First-principles data

According to r2SCAN+rVV10, rhombohedral Hf3 N6 Sc2 (R-3m) has an atomic volume of 11 Å3/atom.
According to r2SCAN meta-GGA, monoclinic Cs1 N44 Nb2 Si22 Ti1 W8 (Pm) has a magnetization M of 0.0 μ_B/atom.
According to HSE06 hybrid DFT, monoclinic Cu4 Mg4 Ni1 O9 (Cm) has a maximum local magnetic moment of 1.67 μ_B and a magnetic polarization J of 0.00 T.
According to r2SCAN meta-GGA, the (102) surface of Ba2Pt (Pnma) has a γ_surf of 0.4 J m⁻².
At the an independent-particle absorption spectrum (r2SCAN+rVV10, shifted to HSE06's gap) level, Li2TlCa4InO8 (I4mm) (gap: HSE06, wavelength: 589, thickness: 500) shows a theoretical energy of the absorption threshold above the fundamental gap of 0.53 eV, a refractive index at a wavelength of 589 nm of 2.28 and a birefringence at 589 nm of 0.153.
At the r2SCAN meta-GGA level, the (111) surface of PtO2 (Pa-3) shows a γ_surf of 1.6 J m⁻².
According to r2SCAN meta-GGA, triclinic Cr1 Ga2 Pt4 (010) (P-1) has a r2SCAN energy change on adsorption of H2O without dissociation of -0.55 eV.
At the r2SCAN+rVV10 level, orthorhombic Hf1 Te5 (Cmcm) shows a formation energy from the elements of -0.5 eV/atom.
At the r2SCAN meta-GGA level, Ba6Sr4V6O25 (P3) shows a formation energy from the elements of -3.1 eV/atom.
According to r2SCAN+U, tetragonal Cr1 Li1 O4 Si1 (P4122) has a maximum local magnetic moment of 2.39 μ_B, a magnetic polarization J of 0.00 T and a FM stabilisation energy against the most favourable competing order of -38 meV per magnetic atom.
At the r2SCAN+rVV10 level, Ti2S3 (P63/mmc) (remark: the magnetic order is undecided) shows a magnetization M of 0.0 μ_B/atom.
At the r2SCAN meta-GGA level, H in an interstitial position in tetragonal As4 Mg1 Sc2 Zr1 (I4/mmm) shows a single-atom hydrogen binding energy in the host of -0.94 eV, a relaxation volume of one H interstitial of 2.1 Å³ and a H-induced change in net cell magnetic moment (one atom added) of 0.00 μ_B.
At the r2SCAN meta-GGA level, Li2Nb3O6 (P-31m) shows a weighted surface energy of the Wulff shape of 0.70 J m⁻², a Wulff area fraction of the main facet family of 65 %, a flatness of the Wulff polyhedron of 3.74, an elongation of the Wulff shape of 1, a sphericity Ψ of the equilibrium particle shape of 0.68 and an E_f of a 5 nm nanoparticle of -2.504 eV/atom.
At the HSE06 hybrid DFT level, orthorhombic Ge1 O6 Si2 (Pbcn) shows a theoretical smallest direct gap of 5.59 eV.
According to the study of adsorption in HSE06 (starting from r2SCAN's structures), monoclinic Nb3 O8 Rb1 (001) (P21/m) (slab: large) has an OH adsorption energy (HSE06) of 2.44 eV.
At the r2SCAN+U ΔSCF, scaled to measurement level, tetragonal Ca2 Cs7 H11 (I4/mmm) shows an est. first 4f-to-5d transition energy of Ce(III) in absorption of 2.24 eV.
According to r2SCAN meta-GGA, trigonal Hf2 N1 Zr6 (11-21) (P-3m1) has a γ_surf of 1.9 J m⁻².
According to HSE06 hybrid DFT, BiHf7Si7BO32 (Pmm2) has a theoretical band gap with SOC of 2.48 eV.
According to r2SCAN+rVV10, In2Ta3HS6 (P-3c1) has an atomic volume of 20 Å3/atom.
At the RPBE level, rhombohedral Al4 Ga1 Pd4 (0001) (R-3m) (slab: large) shows a ΔE_O (RPBE) of 0.50 eV.
At the r2SCAN meta-GGA level, hexagonal In2 Ni3 Sb1 (P-6m2) shows a theoretical bandgap energy of 0.0 eV.
At the r2SCAN meta-GGA level, CrPaO5 (Pbcm) (remark: the crystal is unstable) shows a ΔE for O2 release of -0.05 eV per molecule.
According to r2SCAN+rVV10, trigonal Ni1 Te2 Zr1 (P3m1) has a magnetization M of 0.0 μ_B/atom.
At the r2SCAN meta-GGA level, ZrTeO4 (P21/c) shows a magnetization M of 0.0 μ_B/atom.
According to r2SCAN meta-GGA, the (100) surface of Ca24Sn3TeO32 (Pm-3m) has a γ_surf of 0.6 J m⁻².
According to the study of doping limits (r2SCAN+rVV10, against HSE06's band edges), orthorhombic As1 Ga3 S3 (Cmc21) has an E_F − E_V at the p-type doping limit of 0.75 eV, an n-type Fermi-level pinning position below the conduction band edge of 0.34 eV and a min(n-type doping limit below CBM, p-type doping limit above VBM) of 0.34 eV.
At the a constant relaxation time in r2SCAN with spin-orbit coupling level, monoclinic N2 Po1 Zr2 (P21/m) (temperature: 300, doping: 20) shows a constant-relaxation-time thermoelectric power for 10²⁰ electrons/cm³ at 300 K of -175 μV/K and a CRTA Seebeck coefficient α at a p-type carrier density of 10²⁰ cm⁻³ and 300 K of 69 μV/K.
According to r2SCAN meta-GGA, trigonal C4 Hf1 N2 Ti5 (01-14) (P3m1) (remark: on the first side of (01−14), N next to Hf, H to C and Hf) has a r2SCAN NH3* dissociation barrier of 0.81 eV and a r2SCAN transition-state energy for NH3 dissociation of -0.23 eV.
At the r2SCAN meta-GGA level, TcAl6 (Cmcm) shows a shear modulus G of 74 GPa and an elastic modulus (E) of 183 GPa.
At the r2SCAN meta-GGA level, triclinic Ag2 Cr1 Ge8 Te11 (011) (P1) (slab: large) shows a r²SCAN adsorption energy of H of 0.04 eV.
At the r2SCAN+rVV10 level, monoclinic Br6 Cl26 Mg15 Os1 (C2/m) shows a magnetization M of 0.0 μ_B/atom.
According to r2SCAN meta-GGA, hexagonal Co1 Ni5 (P-6m2) has a bulk modulus B of 218 GPa.